We ran BEEF-vdW on the ScTi2Ga4 (1 0 1) surface (I4/mmm, tetragonal) (12.5 Å film) and found that its workfunction is 4.59 eV. When the IrCo2AgAl4 (11-20) surface (R-3m, rhombohedral) (10.4 Å film) is calculated with r2SCAN, the workfunction is 4.88 eV.